Computed values

## low-density amorphous structure of InGaZnO<sub>4</sub> at 5.53 grams per cubic centimetre, O atom (bonded to 3 In and 1 Ga; 3.90 Å from the defect) at an O vacancy (charge +2; the missing O was bonded to 3 In and 1 Ga; nearest metals Ga at 2.1 Å, In at 2.3 Å, In at 2.6 Å, In at 2.6 Å and Ga at 3.3 Å)
HSE06 on r²SCAN geometries results
remark: such values missed their lab check; a learned potential made the glass; includes a lasting rearrangement of the glass; the sign means little, as η is near 1
quadrupole coupling C_Q of ¹⁷O: -2.07 MHz

## amorphous In-Ga-Zn oxide (In:Ga:Zn = 3:1:1), O atom (bonded to 4 In; 3.42 Å from the defect) at an O vacancy holding two H (charge +2; as one H on metal and a hydroxyl; the missing O was bonded to 3 In; nearest metals In at 1.8 Å, In at 2.5 Å, In at 2.7 Å, Zn at 3.3 Å and In at 3.5 Å)
DFT-r2SCAN results
remark: such values missed their lab check; a learned potential made the glass
quadrupole coupling C_Q of ¹⁷O: -2.62 MHz
field-gradient asymmetry η: 0.65

## amorphous In-Ga-Zn oxide (In:Ga:Zn = 4:2:3), O atom (bonded to 1 In, 1 Ga and 1 Zn; 2.74 Å from the defect) at interstitial H (charge -1; as a hydroxyl; nearest metals Zn at 2.6 Å, In at 2.6 Å, In at 2.7 Å, Ga at 2.8 Å and Ga at 3.1 Å)
LAK on r²SCAN geometries results
remark: such values missed their lab check; a learned potential made the glass; it may ionize in a larger cell; metals trap two of the electrons, and in HSE06 such forms are almost never as stable as charge +1
quadrupole coupling C_Q of ¹⁷O: 2.92 MHz

## amorphous oxide of In and Zn in the atomic ratio 1:2, O atom (bonded to 3 In and 1 Zn; 3.94 Å from the defect) at interstitial H (charge -1; as a hydroxyl; nearest metals In at 2.6 Å, Zn at 2.7 Å, In at 2.8 Å, Zn at 2.8 Å and Zn at 2.9 Å)
LAK on r²SCAN geometries results
remark: such values missed their lab check; a learned potential made the glass; metals trap two of the electrons, and in HSE06 such forms are almost never as stable as charge +1; includes a lasting rearrangement of the glass
quadrupole coupling C_Q of ¹⁷O: -2.66 MHz

## amorphous In-Ga-Zn oxide (In:Ga:Zn = 10:1:1), O atom (bonded to 3 In at 2.05 to 2.16 Å), defect-free, quenched sample 4
r²SCAN with semicore states results
remark: such values missed their lab check; a learned potential made the glass
quadrupole coupling C_Q of ¹⁷O: 4.64 MHz

## amorphous oxide of In and Ga in the atomic ratio 1:1, O atom (bonded to 2 In and 1 Ga; 2.73 Å from the defect) at interstitial H (charge -1; as H on metal; nearest metals In at 1.9 Å, In at 2.0 Å, Ga at 2.6 Å, In at 2.9 Å and Ga at 3.4 Å)
HSE06 on r²SCAN geometries results
remark: such values missed their lab check; a learned potential made the glass; usually not the lowest form at this charge; includes a lasting rearrangement of the glass
quadrupole coupling C_Q of ¹⁷O: 4.50 MHz

## amorphous phase of In-Ga-Zn-O with 4:1:1 cation stoichiometry, O atom (bonded to 4 In; 2.77 Å from the defect) at an O vacancy holding one H (charge +1; as H on metal; the missing O was bonded to 4 In; nearest metals In at 2.0 Å, In at 2.1 Å, In at 2.2 Å, In at 2.8 Å and In at 3.7 Å)
HSE06 on r²SCAN geometries results
remark: such values missed their lab check; a learned potential made the glass; the sign means little, as η is near 1
quadrupole coupling C_Q of ¹⁷O: -3.08 MHz

## amorphous phase of In-Ga-Zn-O with 2:2:1 cation stoichiometry, O atom (bonded to 3 In and 1 Zn; 3.86 Å from the defect) at interstitial H (charge -1; as a hydroxyl; nearest metals Ga at 2.4 Å, In at 2.4 Å, Zn at 2.5 Å, Zn at 2.7 Å and In at 3.1 Å)
DFT-r2SCAN results
remark: such values missed their lab check; a learned potential made the glass; metals trap two of the electrons, and in HSE06 such forms are almost never as stable as charge +1; includes a lasting rearrangement of the glass
quadrupole coupling C_Q of ¹⁷O: 1.90 MHz
field-gradient asymmetry η: 0.45

## amorphous In-Ga-Zn oxide (In:Ga:Zn = 2:1:3), O atom (bonded to 1 In and 3 Zn; 3.01 Å from the defect) at interstitial H (charge -1; as a hydroxyl; nearest metals Zn at 2.5 Å, Zn at 2.6 Å, In at 2.7 Å, In at 2.9 Å and Zn at 2.9 Å)
HSE06 on r²SCAN geometries results
remark: such values missed their lab check; a learned potential made the glass; it may ionize in a larger cell; metals trap two of the electrons, and in HSE06 such forms are almost never as stable as charge +1
quadrupole coupling C_Q of ¹⁷O: 3.99 MHz

## amorphous In-Ga-Zn oxide (In:Ga:Zn = 1:3:2), O atom (bonded to 3 Ga; to 3 Ga and 1 Zn without the defect; 2.51 Å from the defect) at interstitial H (charge -1; as H on metal; nearest metals Zn at 1.6 Å, Ga at 1.8 Å, Zn at 2.8 Å, Zn at 2.9 Å and Ga at 2.9 Å)
HSE06 on r²SCAN geometries results
remark: such values missed their lab check; a learned potential made the glass; usually not the lowest form at this charge
quadrupole coupling C_Q of ¹⁷O: 5.41 MHz

## amorphous phase of In-Ga-Zn-O with 2:1:1 cation stoichiometry, O atom (bonded to 3 In and 1 Ga; 2.56 Å from the defect) at an O vacancy (charge 0; the missing O was bonded to 2 In, 1 Ga and 1 Zn; nearest metals Zn at 1.4 Å, In at 2.3 Å, In at 2.4 Å, Ga at 2.4 Å and Zn at 3.5 Å)
HSE06 on r²SCAN geometries results
remark: such values missed their lab check; a learned potential made the glass; it may ionize in a larger cell
quadrupole coupling C_Q of ¹⁷O: 4.02 MHz

## amorphous In2O3, O atom (bonded to 4 In; 3.18 Å from the defect) at an O vacancy holding two H (charge 0; as two H on metals; the missing O was bonded to 4 In; nearest metals In at 2.1 Å, In at 2.4 Å, In at 2.7 Å, In at 2.8 Å and In at 3.5 Å)
DFT-r2SCAN results
remark: such values missed their lab check; a learned potential made the glass; includes a lasting rearrangement of the glass
quadrupole coupling C_Q of ¹⁷O: -3.22 MHz
field-gradient asymmetry η: 0.47